With DFT-PBEsol, we obtain for ZnSnSb₂ (space group I4̄2d) a mean atomic volume of 31 Å^3/atom.